Calculated properties

Ca3SnTe4 (space group R-3m) was studied in r2SCAN+rVV10, where its volume equals 32.2 A^3/atom.